gaseous MoCl4(NMe2), name: tetrachloro(dimethylamido)molybdenum; binary-encounter-Bethe (BEB) theory on Hartree-Fock orbitals with an ωB97M-V threshold (remark: not checked against measurements); k_ion (Maxwellian electrons, k_BT = 2 eV) 4.4e-16 m³/s; k_ion (Maxwellian electrons, k_BT = 3 eV) 4e-15 m³/s
ordered Hf0.5Zr0.5O2 (Pc, no. 7), fluorine-hydrogen pair (F_O–H_i), on the O sublattice with 1 Hf and 2 Zr neighbours, average bond length 2.11 Å, total magnetization 1 μB for q = +1 and 0 μB for q = 0, in a metastable structure at q = 0; DD-r2SCAN (remark: one charge is never the lowest (negative U)); (0/+) defect level above the top of the valence band 5.60 eV; (0/+) defect level below the bottom of the conduction band 0.73 eV
hydroxylated monoclinic ZrO2(-111) surface bearing 4.5 bridging OH per nm², reaction O-H* + Si2Cl6 → O-Si(SiCl3)Cl2* + HCl (first ligand exchange; SiCl3 = trichlorosilyl), lateral cell size 1.33 nm²; rev-vdW-DF2//r2SCAN+rVV10 (remark: not checked against measurements; includes a rearrangement of the surface); adsorption energy prior to reaction (negative values indicate binding) -2.19 eV
gas-phase dissociative ionization e⁻ + Mg(NH2)(NEt2) → Mg(NEt2)⁺ (rearranged) + NH2 + 2 e⁻; CCSD(T)//ωB97X-D3(BJ) (remark: not checked against measurements); 0 K thermochemical limit for the reaction 10.21 eV
amorphous SiO2 terminated by -OSi(CH₃)₃ at 2.1 nm⁻² and -OH at 2.1 nm⁻², etch step (*O)3Si(OH) + HF(g) + HF(g) → (*O)3SiF + HF(g) + H2O(g) (HF replacing OH, with a second HF as the proton's relay), initial d(Si-O) = 1.60, 1.61, 1.62, 1.65 Å at the reacting Si, 1.62 Å bond broken, cell area 1.45 nm²; r2SCAN+rVV10 (remark: one patch of a glass that a learned potential made; one site of one small amorphous model); theoretical E_g of the thin slab before reaction, surface states included 5.60 eV; theoretical band gap E_g of the thin slab after reaction (surface states included, any gas-phase product removed) 5.57 eV
diamond cubic Si, bismuth-nitrogen pair (Bi_Si–N_i), net spin moment: 1 μB for charge +1, 0 μB for charge 0; DFT (r2SCAN); generalized coordinate change ΔQ, charge states +1/0 3.68 amu^½ Å; largest atomic displacement between the +1 and 0 charge states 0.20 angstrom
hydroxylated bixbyite In2O3(111) surface with 3.4 bridging OH groups per nm², surface In atom (bonded to 5 O; 1.5 Å below the adsorbate-free surface's top heavy atom) beside the adsorbed product of the step O-Sn(NMe2)3* + H2O → O-Sn(NMe2)2(OH)* + HNMe2 (earlier: Sn(NMe2)4 binds at O-H and loses NMe2 as HNMe2), areal coverage of 0.56 per square nanometer; HSE06 ΔSCF on r2SCAN+rVV10 geometries (remark: its lab check passed, but had no case like this; its calibration, in a metal, may not carry over; the product may have lower forms); BE(In 3d5/2) relative to E_vac of the surface prior to adsorption (single-line experimental calibration) 448.73 eV
a-In-Zn-O (cation ratio In:Zn = 1:3), 12 O atoms (those within 4 Å of the defect) at an O vacancy (charge 0; the missing O was bonded to 4 Zn; nearest metals Zn at 1.2 Å, Zn at 1.5 Å, Zn at 2.6 Å, Zn at 3.0 Å and Zn at 3.0 Å); DFT (r2SCAN) (remark: not checked against measurements; a learned potential made the glass; it may ionize in a larger cell; includes a lasting rearrangement of the glass); average initial-state O 1s core-level binding energy shift relative to the same atoms in the defect-free structure 0.12 eV
amorphous Si3N4 with 4.3 NH2/nm² and 4.3 NH/nm², band of the antisymmetric N-H stretch of NH2 bonded to Si (the higher in wavenumber of 2 such; one mode per cell) at the reacting site after the step N-H* + SiMe3(NMe2) → N-SiMe3* + HNMe2, A_cell = 1.2 nm²; DFT (PBEsol) (remark: such values missed their lab check in r2SCAN+rVV10; one small patch, and a learned potential made the glass; the product may have lower forms); harmonic frequency 3487 cm-1
MoSi2 (C11b) (211) twin boundary with Ti on Si sites, solute coverage of one atom per 0.85 nm²; RPBE (remark: not checked against measurements); free-surface minus interface segregation energy per solute atom (Rice-Wang, negative = embrittling), with the solute at its as-cleaved surface site 1.26 eV
the gas-phase insertion SnCl2 + SiCl2 → Sn(SiCl3)Cl; collision theory for hard spheres 5 Å across (remark: not checked against measurements; no saddle was found, and the real rate may be far lower; may be far slower at low pressure); log10 of the upper-bound bimolecular rate constant in cm³/(molecule·s) at 100 °C (high-pressure limit) -9.6; log10 of the upper-bound bimolecular rate constant in cm³/(molecule·s) at 200 °C (high-pressure limit) -9.5; log10 of the upper-bound bimolecular rate constant in cm³/(molecule·s) at 300 °C (high-pressure limit) -9.5; log10 of the upper-bound bimolecular rate constant in cm³/(molecule·s) at 400 °C (high-pressure limit) -9.4
fourth transition state in the aqueous cleavage of the Si-Si bond of SiF3-Si(OH)3 (a cluster model of silicon) by HF2⁻, 3 further explicit waters, etchant at 1 mol/L, associative path; at this point: 2 H transfers; ωB97M-V/SMD//B3LYP-D4; IAO partial charge of the central Si 2.10 e; partial charge on the leaving silicon from intrinsic atomic orbital analysis 1.00 e
Mn-substituted 3C-SiC (F-43m) at a doping level of 1.5×10²¹ atoms/cm³ (3.12% of C lattice positions), periodic array of neutral dopants, undoped r2SCAN lattice, site symmetry m, no SOC; HSE06 on r2SCAN geometries (remark: not checked against measurements; another form is close in energy, and other methods may prefer it); theoretical mean energy of the fourth-lowest minority-spin impurity band in the gap (above the valence band edge) 1.75 eV; theoretical bottom of the fourth-lowest minority-spin impurity band in the gap (above the valence band edge) 1.65 eV; theoretical top of the fourth-lowest minority-spin impurity band in the gap (above the valence band edge) 1.87 eV; filling of the fourth-lowest minority-spin impurity band in the gap 100 %; share on Mn of the fourth-lowest minority-spin impurity band in the gap 63 %; share on Mn's neighbors of the fourth-lowest minority-spin impurity band in the gap 10 %
Ga2Se3 monolayer (α-In2Se3 prototype), in a form with both metals fourfold, on its own relaxed lattice; DFT (r2SCAN) (remark: not checked against measurements); energy relative to the polar phase 4.65 meV per 5-atom cell
elementary step SiI4* → SiI3* + I* at the Co/Si-terminated (110) surface of CoSi2; harmonic transition-state theory on RPBE//rev-vdW-DF2 (remark: the reactant is unbound in this method, so this means little); log10 of the forward rate constant in s⁻¹ at 200 °C 11.6; log10 of the forward rate constant in s⁻¹ at 300 °C 11.8; log10 of the forward rate constant in s⁻¹ at 400 °C 11.9
CZr (Fm-3m, no. 225), oxygen trapped by the zirconium vacancy, O adjacent to 5 Zr, with C of the host shifted off the regular lattice sites; DFT (r2SCAN); lowest of the three local vibrational mode energies of O (host atoms fixed) 42 meV; second-lowest of the three local vibrational mode energies of O (host atoms fixed) 44 meV; ħω_max of the three O modes (fixed host) 54 meV